Simulation summary

crystal  system  method  remark  result
OH-terminated amorphous HfO<sub>2</sub> (6.7 OH nm⁻²)  reaction O-H* + HfCl4 → O-HfCl3* + HCl at a full inhibitor layer of aniline (bound by aniline + OH* → C6H6N* + H2O; 4.2 per nm²), 1.19 nm² periodic slab model  r2SCAN+rVV10  one patch of a glass that a learned potential made  Bader charge of the reacting H atom at the transition state 0.52 e; Bader charge of the reacting Hf atom at the transition state 2.54 e; Bader charge of the reacting Cl atom at the transition state -0.63 e
a-Si<sub>3</sub>N<sub>4</sub> with 4.3 NH<sub>2</sub>/nm² and 4.3 NH/nm²  reaction N-H* + Hf(NEtMe)4 → N-Hf(NEtMe)3* + HNEtMe (Hf(NEtMe)4 = tetrakis(ethylmethylamido)hafnium) at a full inhibitor layer of butanal (bound by butanal → C4H8O*; 0.9 per nm²), 1.16 nm² periodic slab model  r2SCAN+rVV10  one patch of a glass that a learned potential made; the slab has a lower form  Bader charge of the reacting H atom at the transition state 0.48 e; Bader charge of the reacting Hf atom at the transition state 2.44 e